Computed values

We ran r²SCAN on the (001) surface of Ca2BN2Cl (space group Pnma) (9.0 Å film) and found that its ionization potential is 3.09 eV. When the (11-20) facet of Cs5CuSb2 (space group R-3m) (9.5 Å thick film) is calculated with r²SCAN, the ionization potential is 2.08 eV. When the (010) facet of Ga5NPAs3 (space group Cm) (3.8 Å thick film) is calculated with HSEsol, the ionization potential is 6.01 eV. When a (11-20) thin film of MgLa2HfO6 (film thickness ~11 Å) is calculated with HSE, the ionization potential is 6.72 eV. We ran GGA-PBEsol on the (110) facet of Bi2OSF2 (space group Pmc21) (10.3 Å thick film) and found that its ionization potential is 6.57 eV. We ran r2SCAN+SOC on the (100) facet of Y2Sc2AlN5 (space group C2/m) (18.8 Å thick film) and found that its ionization potential is 2.75 eV. When the (010) facet of In2Ga3N3As2 (space group Cm) (3.6 Å thick film) is calculated with GGA-PBEsol, the ionization potential is 5.28 eV. When the (100) facet of Pb3CdS4 (space group Imm2) (4.1 Å thick film) is calculated with r²SCAN, the ionization potential is 5.22 eV. We ran HSE on the (11-20) facet of B4PAsSb2 (space group R3m) (7.0 Å thick film) and found that its ionization potential is 5.51 eV. When the (001) surface of ZnO (space group Pnma) (10.4 Å film) is calculated with r2SCAN+D3(BJ), the ionization potential is 5.45 eV. When ZnO (P63mc) is measured, the ionisation energy is 7.82 eV (photoemission threshold). We ran HSE06+D3 on a sheet of Ag2CdP2S6 (space group C2/c) (1 layer) and found that its ionization potential is 6.75 eV. We ran rVV10 on a sheet of BSe (space group R3m) (1 layer) and found that its ionization potential is 5.75 eV. When the (11-20) facet of InGaTe (space group P3m1) (4.2 Å thick film) is calculated with TM, the ionization potential is 4.27 eV. When the (001) facet of KSbF6 (space group Fm-3m) (13.6 Å thick film) is calculated with r²SCAN, the ionization potential is 10.11 eV. We ran HSE on a (100) film of Y2NBi (about 11 Å thick (on the ordered crystal's own axes), with Lu for the outermost Y) (remark: doubtful: the k-points may have missed a band edge, or a crossing of bands) and found that its ionization potential is 3.42 eV. When the (001) surface of SrPb2F6 (space group Immm) (12.4 Å film) is calculated with r²SCAN, the ionization potential is 6.49 eV.